Computed values

DFT-r2SCAN gives a (110) thin film of Pt₅Ta (approximately 14 Å thick, {311} in cubic notation, with rhodium replacing the outermost platinum) an electronic DOS in a window of about ±0.2 eV centered on the Fermi energy of 0.836 states/eV per atom.

rVV10 gives SrH₂S₂ in P3̄m1, no. 164 a mean atomic volume of 21.6 Å^3/atom.